According to transition-state theory on r2SCAN+rVV10 (no better than guessing on published processes), the initial uptake of HfI4 after the inhibitor acetic acid (100 Pa; a full layer wherever it stays) on bare Cu(111) surface relative to amorphous SiO₂ with 4.1 OH nm⁻² (precursor at 10 Pa) (remark: this method missed its lab check on sticking probabilities; first steps on ideal surfaces, not a film's selectivity; one patch of a glass that a learned potential made; the limits are for a further step that takes 1 s or no time; the reference surface relaxed to a lower form; the slab has a lower form; this approach missed its lab check on selectivity; uptake on Cu(111) is rough; uptake on SiO2 may be too high) has a lower limit of log10 of the uptake rate on Cu(111) over that on SiO2 (150 °C) of -8.3, a lower limit of log10 of the uptake rate on Cu(111) over that on SiO2 (250 °C) of -7.9, a upper limit of log10 of the uptake rate on Cu(111) over that on SiO2 (150 °C) of -2.9 and a upper limit of log10 of the uptake rate on Cu(111) over that on SiO2 (250 °C) of -3.2.